Simulation summary

Task: estimate the r2SCAN and PBEsol+U result for manganese selenogallate in I-42m.
Answer: ωLO,max 289 1/cm

Task: estimate the r2SCAN result for corundum-type In2O3 in R-3c.
Answer: ωLO,max 602 1/cm